First-principles data

Task: estimate the DFT (r2SCAN) result for substitutional phosphorus on the carbon site in cubic HfRu3C (space group Pm-3m) (1 of 8 replaced).
Answer: cell parameter a 4.091 angstrom, ⟨d⟩ from the doped site to its 6 NNs 2.147 angstrom and atomic volume change ΔΩ/Ω_0 2.363 %

Q: What does DFT (r2SCAN) give for substitutional antimony on the ruthenium site in layered perovskite Sr2RuO4 (1 of 5 replaced)?
A: The cell parameter a is 3.892 angstrom, the unit cell dimension c is 12.74 angstrom, the ⟨d⟩ from the doped site to its 6 NNs is 1.959 angstrom and the atomic volume change ΔΩ/Ω_0 is 1.716 %.

Task: estimate the r²SCAN+D3(BJ) result for GaSI (space group Pmn21).
Answer: cell parameter a 3.819 angstrom, cell length b 8.994 angstrom and unit cell dimension c 5.150 angstrom

Q: What does DFT (r2SCAN) give for substitutional tantalum on the hafnium site (site 2 of 2) in hexagonal Hf4ZnGeC2 (space group P-6m2) (1 of 16 replaced)?
A: The cell parameter a is 3.271 angstrom, the unit cell dimension c is 13.75 angstrom, the ⟨d⟩ from the doped site to its 3 NNs is 2.179 angstrom and the atomic volume change ΔΩ/Ω_0 is -1.030 %.

Q: What does DFT (r2SCAN) give for substitutional carbon on the nitrogen site (next to 1 Hf, 4 Ti and 1 Zr) in tetragonal HfZrTi3N5 (space group I4mm) (x_C = 20%)?
A: The cell parameter a is 3.108 angstrom, the unit cell dimension c is 22.17 angstrom, the ⟨d⟩ from the doped site to its 6 NNs is 2.215 angstrom and the atomic volume change ΔΩ/Ω_0 is 1.323 %.

Q: What does DFT (PBEsol) give for PdAl2 (space group Fm-3m)?
A: The cell parameter a is 5.889 angstrom.

Task: estimate the DFT (r2SCAN) result for substitutional gallium on the aluminum site (next to 2 Co, 2 Ni and 4 Pt) in monoclinic CoPt3Ni2Al6 (space group C2/m) (1 of 12 replaced) (remark: not the ground state).
Answer: cell parameter a 7.282 angstrom, cell length b 12.65 angstrom, unit cell dimension c 4.217 angstrom, ⟨d⟩ from the doped site to its 8 NNs 2.593 angstrom and atomic volume change ΔΩ/Ω_0 0.185 %

Q: What does DFT (r2SCAN) give for substitutional arsenic on the selenium site in kesterite MgCu2SnSe4 (1 of 16 replaced)?
A: The cell parameter a is 5.733 angstrom, the unit cell dimension c is 11.67 angstrom, the ⟨d⟩ from the doped site to its 4 NNs is 2.458 angstrom and the atomic volume change ΔΩ/Ω_0 is -0.123 %.

Q: What does DFT (r2SCAN) give for Sc2ZrN3 (space group Immm)?
A: The cell parameter a is 3.202 angstrom, the cell length b is 4.519 angstrom, the unit cell dimension c is 9.603 angstrom, the density is 5.334 g/cm^3, the mean nearest-neighbor separation is 2.259 angstrom and the shortest interatomic distance is 2.259 angstrom.

Task: estimate the DFT (r2SCAN) result for TaO2F (space group Imma).
Answer: cell parameter a 5.615 angstrom, cell length b 7.666 angstrom and unit cell dimension c 5.638 angstrom

Task: estimate the hybrid DFT (HSE06) result for substitutional sulfur on the oxygen site (next to 4 Al) in calcium titanate-type MgAl2O4 (x_S = 4.17%).
Answer: cell parameter a 2.829 angstrom, cell length b 9.345 angstrom, unit cell dimension c 9.396 angstrom, ⟨d⟩ from the doped site to its 4 NNs 2.187 angstrom and atomic volume change ΔΩ/Ω_0 4.532 %

Q: What does DFT (PBEsol) give for substitutional tantalum on the plutonium site in trigonal PuNiGa (space group P31m) (1 of 9 replaced) (remark: not the ground state)?
A: The cell parameter a is 6.612 angstrom, the unit cell dimension c is 3.926 angstrom, the ⟨d⟩ from the doped site to its 15 NNs is 3.011 angstrom and the atomic volume change ΔΩ/Ω_0 is -2.017 %.

Q: What does r²SCAN+D3(BJ) give for Ti3S5Te (space group P3m1)?
A: The cell parameter a is 3.454 angstrom and the unit cell dimension c is 17.70 angstrom.

Task: estimate the DFT (r2SCAN) result for monoclinic In2GaP3 (space group P21).
Answer: cell parameter a 4.049 angstrom, cell length b 6.672 angstrom and unit cell dimension c 10.77 angstrom

Task: estimate the hybrid DFT (HSE06) result for substitutional titanium on the antimony site in monoclinic LiTl2SbCl6 (space group C2/m) (1 of 4 replaced).
Answer: cell parameter a 12.61 angstrom, cell length b 7.261 angstrom, unit cell dimension c 7.331 angstrom, ⟨d⟩ from the doped site to its 6 NNs 2.439 angstrom and atomic volume change ΔΩ/Ω_0 -1.805 %

Task: estimate the DFT (r2SCAN) result for substitutional nitrogen on the selenium site in NaCl-type ScSe (1 of 16 replaced).
Answer: cell parameter a 5.424 angstrom, ⟨d⟩ from the doped site to its 6 NNs 2.272 angstrom and atomic volume change ΔΩ/Ω_0 -2.044 %

Task: estimate the DFT (r2SCAN) result for substitutional bismuth on the copper site in chalcopyrite CuBS2 (1 of 8 replaced).
Answer: cell parameter a 5.155 angstrom, unit cell dimension c 8.901 angstrom, ⟨d⟩ from the doped site to its 4 NNs 2.638 angstrom and atomic volume change ΔΩ/Ω_0 5.128 %

Q: What does hybrid DFT (HSE06) give for cubic Mg2NF (space group Fd-3m)?
A: The cell parameter a is 8.895 angstrom, the density is 3.081 g/cm^3, the mean nearest-neighbor separation is 2.159 angstrom and the avg. distance from F to its 6 NNs is 2.383 angstrom.
When Mg2NF (tetragonal, I41/amd) is measured, the density is 3.07 g/cm³ (X-ray density, powder X-ray diffraction).

Q: What does DFT (r2SCAN) give for cubic Ba2CaRuO6 (space group Fm-3m) (remark: not the ground state)?
A: The cell parameter a is 8.343 angstrom, the density is 5.854 g/cm^3, the mean nearest-neighbor separation is 2.156 angstrom and the avg. distance from Ba to its 12 NNs is 2.955 angstrom.

Task: estimate the DFT (r2SCAN) result for substitutional bismuth on the tantalum site (3-fold site) in hexagonal Ta2NbN3 (space group P-6) (1 of 12 replaced).
Answer: cell parameter a 5.268 angstrom, unit cell dimension c 2.907 angstrom, ⟨d⟩ from the doped site to its 3 NNs 2.277 angstrom and atomic volume change ΔΩ/Ω_0 1.762 %

Task: estimate the DFT (r2SCAN) result for substitutional tin on the indium site (next to 4 P) in orthorhombic In5Ga3P6Sb2 (space group Fmm2) (1 of 10 replaced).
Answer: cell parameter a 8.406 angstrom, cell length b 16.69 angstrom, unit cell dimension c 11.80 angstrom, ⟨d⟩ from the doped site to its 4 NNs 2.626 angstrom and atomic volume change ΔΩ/Ω_0 1.195 %

Task: estimate the DFT (r2SCAN) result for tetragonal Zr5Ru4Ni (space group P4/mmm).
Answer: cell parameter a 3.246 angstrom, unit cell dimension c 16.25 angstrom, density 8.915 g/cm^3, mean nearest-neighbor separation 2.808 angstrom and shortest interatomic distance 2.784 angstrom

Task: estimate the DFT (r2SCAN) result for triclinic K2Sb2SeTe3 (space group P1).
Answer: cell parameter a 6.795 angstrom, cell length b 7.016 angstrom and unit cell dimension c 7.680 angstrom

Q: What does DFT (r2SCAN) give for monoclinic ZrTi2TaN4 (space group P2/m)?
A: The cell parameter a is 5.346 angstrom, the cell length b is 3.088 angstrom and the unit cell dimension c is 5.351 angstrom.